Calculated properties

* In₃Ga₂PSb₄ [R3m, no. 160], (112̄0) slab, 6.6 Å thin film: HSEsol theoretical band gap 0.72 eV
* TiW4 [I4/m], (110) surface, 19.9 Å film: HSE06 theoretical band gap 0.00 eV
* BaPbF₆ [R3̄, no. 148], (112̄0) slab, 11.1 Å thin film: r2SCAN theoretical band gap 3.87 eV
* TiW₃N₄ [Imm2, no. 44], (100) slab, 4.3 Å thin film: HSE06 theoretical band gap 0.00 eV
* IrNi2 [I4/mmm], (001) surface, 5.1 Å film: r²SCAN+rVV10 theoretical band gap 0.00 eV
* KBiTe₂ [R3̄m, no. 166], (112̄0) slab, 6.8 Å thin film: HSE06 theoretical band gap 1.15 eV
* RaF₂ [Fm3̄m, no. 225], (110) slab, 9.0 Å thin film: r²SCAN+D4+SOC theoretical band gap 5.91 eV
* rocksalt AmP, (110) slab, 8.0 Å thin film: r2SCAN theoretical band gap 0.00 eV